We ran hybrid DFT (HSE06) on BaIr [R-3m] (at 4 GPa) (remark: doubtful) and found that its net moment is 0.03 μB per atom.
We ran r²SCAN+D3(BJ) on Hf2ZrVN4 [Pmmm] and found that its energy of formation is -1.81 eV per atom.
When tetragonal CuGeTi2 [No. 123] (-1% (001) biaxial strain) is calculated with optB88-vdW (remark: without LO-TO splitting), the top optical phonon is 303 cm⁻¹.
We ran DFT-PBEsol on orthorhombic Al3NP2 [No. 44] and found that its bulk modulus is 110 GPa.
When orthorhombic MoNb4Ta [No. 65] (-2% uniaxial strain parallel to [100]) is calculated with PET-OMAD-S (machine-learned potential) (remark: without LO-TO splitting), the top optical phonon is 228 cm⁻¹.
We ran LAK on tetragonal BCHf2 [No. 141] and found that its calculated band gap is 0.00 eV.
We ran SevenNet-l3i5 (machine-learned potential) on rhombohedral HfMgN2 [No. 166] (remark: without LO-TO splitting) and found that its top optical phonon is 637 cm⁻¹.
When tetragonal BiOPSr4 [No. 107] is calculated with DFT (LDA), the energy of formation is -1.78 eV per atom.
When Sn2HfSiO6 [R3] (-1% biaxial strain in the (0001) plane) is calculated with r²SCAN+rVV10, the volume is 15.0 Å³ per atom.
We ran DFT-PBEsol on monoclinic ClN2Sr2 [No. 15] and found that its density of states within about 0.4 eV of the Fermi level is 0.385 states/eV per atom.
We ran DFT-PBEsol on rhombohedral GeO3Sn [No. 167] and found that its calculated band gap is 2.06 eV.
We ran hybrid DFT (HSE06) on ZnHgTe2 [Pmn21] (at 1 GPa) and found that its calculated band gap is 0.94 eV.
We ran MS-B86bl on tetragonal PdZr [No. 129] and found that its volume is 18.6 Å³ per atom.
We ran DFT-PBEsol on rhombohedral Ba3Mn2O8 [No. 166] and found that its energy of formation is -2.39 eV per atom.
When monoclinic BrHINa [No. 6] is calculated with DFT (r2SCAN) (remark: without LO-TO splitting), the top optical phonon is 1814 cm⁻¹.
We ran hybrid DFT (HSE06) on Mg4Nb2O9 [P63/m] and found that its calculated band gap is 5.55 eV.